Calculated properties

When Ar diffusion along the Σ11 (113)[1-10] symmetric tilt grain boundary in fcc Rh is calculated with RPBE (remark: the same calculation in r2SCAN missed its lab check), the E_m of the substitutional Ar–Rh vacancy pair along [1-10] is 2.35 eV and the E_m of the substitutional Ar–Rh vacancy pair along [33-2] is 2.76 eV.